Simulation summary

gas-phase reaction PdBr → Pd + Br by r2SCAN-D4//PBE0-D3(BJ) (remark: not checked against measurements) → bond dissociation enthalpy, ΔH_298 270.7 kJ mol⁻¹
hydrogen abstraction from CH₃CH₂OH* by acac*, yielding CH₃CH₂O* and Hacac*, on Rh(111), Hacac: acetylacetone (enol), acac: acetylacetonate by harmonic transition-state theory on RPBE//rev-vdW-DF2 → log10 k_b (s⁻¹ per site, unit coverages) at 300 °C 11.4
amorphous InGaZnO4 (cooled at 3 K/ps), O atom (bonded to 1 In, 1 Ga and 1 Zn at 1.84 to 2.22 Å), defect-free, quenched sample 3 by r2SCAN (remark: such values missed their lab check; a learned potential made the glass) → ¹⁷O quadrupolar coupling constant C_Q -2.85 MHz, quadrupole asymmetry parameter η 0.63
methylated silica glass (SiCOH) with three Si atoms for every two methyl groups (simulation cell Si₂₇C₁₈O₄₅H₅₄), one Ne atom, at one cell's lowest site, centred 2.35 Å from the nearest atom of the undisturbed glass, closest contact Ne to H 2.49 Å by rev-vdW-DF2 on r2SCAN+rVV10 geometries (remark: not checked against measurements; the glass is a bond-switching model) → solution energy E_sol (gas-phase reference, negative = bound) -0.04 eV
non-polar orthorhombic (Pbcn) HfO2 with Al on 6.25% of the cation sites and compensating vacancies on 1.56% of the O sites, with the dopants filling adjacent cation planes in turn, normal to the polar phase's c axis, stress-free, Hf30Al2O63 cell by PBEsol (remark: not checked against measurements) → shortest pseudocubic lattice parameter 4.885 Å, intermediate pseudocubic lattice parameter 5.174 Å, longest cell edge in the pseudocubic setting 5.686 Å
perovskite-structured SrSnO₃, (001) film at -1% biaxial strain, space group P21/m by DD-PBE0 on r2SCAN+rVV10 geometries (remark: not checked against measurements) → theoretical band gap E_g 4.29 eV
a shorted capacitor of tetragonal (P4mm) PbTiO3 (001) between Co-ended CoAl(001) electrodes, 17 cation planes thick, ending in PbO, CsCl-type CoAl strained to fit the film, abrupt single-domain model by HSE06 band edges on the r2SCAN+rVV10 line-up (remark: this method missed its lab check; sensitive to spin; carriers spilled into the film in r2SCAN+rVV10, so barriers and fields reflect a pinned band edge, not the interface) → electron Schottky barrier height with polarization pointing away from the interface 1.10 eV, electron barrier height for polarization directed toward the interface 0.30 eV, p-type SBH (polarization away from the interface) 1.82 eV, Schottky barrier for holes Φ_Bp (P toward the contact) 2.62 eV
SiClI(ads) → SiCl(ads) + I(ads) on Si-terminated CoSi₂(111) by harmonic transition-state theory on RPBE//rev-vdW-DF2 (remark: the saddle has no imaginary mode on a rigid slab) → log10 of the rate constant of the forward reaction in s⁻¹ at 200 °C 9.1, log10 of the rate constant of the forward reaction in s⁻¹ at 300 °C 9.7, log10 of the rate constant of the forward reaction in s⁻¹ at 400 °C 10.2, log10 k_b (s⁻¹ per site, unit coverages) at 300 °C 5.5